DFT results

ordered Mg0.5Cd0.5Se0.25Te0.75 in Cm, +1.6% [001] uniaxial strain by GGA-PBEsol -> volume 32.0 A^3/atom
ScCd3C in Pm-3m by SCAN -> D(E) averaged from about 0.2 eV below to about 0.2 eV above EF 0.415 states/eV per atom
ZrSiC2 in P63mc by LAK -> hole effective mass (harmonic mean over directions) 0.327 m₀
ZrN in P63/mmc by SCAN (remark: doubtful: it includes the strain energy of another functional's geometry) -> formation energy from the elements -1.96 eV/atom; vs experiment: ZrN (Fm-3m): formation enthalpy -87 kcal/mol (298 K)
HgMg2S2Se in Imm2 by SevenNet-0+D3(BJ) (machine-learned potential) -> compression modulus 52 GPa
YSc2In3N6 in P4mm, P4mm order with 40% unlike pairs by HSE -> theoretical band gap Eg 1.58 eV
Cu3Fe3SSe5 in P3m1 by rev-vdW-DF2 -> D(E) averaged from about 0.4 eV below to about 0.4 eV above EF 0.737 states/eV per atom, spin polarization near the Fermi level -22.71 %, maximum spin magnetic moment on a single atom 3.005 μB
ordered In0.5Ga0.5As0.5P0.5 in Cm, under biaxial strain of -1% in the (010) plane by GGA-PBEsol (remark: doubtful: the gap is so narrow that the bands may be inverted) -> hole effective mass (harmonic mean over directions) 0.078 m₀
ScCdInO4 in R3m, at 2.5 GPa by GGA-PBEsol -> a 3.437 Å, c 27.69 Å, density 5.912 g cm⁻³, mean distance to the closest neighbouring atom 2.097 Å, smallest first-neighbour distance of cadmium 2.155 Å, longest Cd bond length in the first coordination shell 2.172 Å
LiPdGa2 in Pm-3m by DFT-LDA -> theoretical band gap Eg 0.00 eV
SnZrSe4 in I-4, +2% biaxial strain in the (001) plane by HSE06@PBE -> theoretical direct band gap 2.140 eV
Pt3Zn3Sb2 in Pmm2 by PET-OMat-S (machine-learned potential) -> formation energy from the elements -0.19 eV/atom